First-principles data

When the formation of 2 O* from surface-bound O2 on the (111) facet of Ir with 1.9 Cp rings per nm² already adsorbed (1.61 nm² cell) is calculated with r²SCAN+rVV10//rev-vdW-DF2 (remark: the same calculation in rev-vdW-DF2 missed its lab check on clean surfaces' barriers; the layer has a lower arrangement that the search missed), the reverse activation barrier from the separately adsorbed products is 2.65 eV.